We ran GFN1-xTB (tight binding) on In2Ga3N5 (#160) (-3.6% isotropic strain within the (0001) plane) and found that its mean atomic volume is 13.8 Å³ per atom.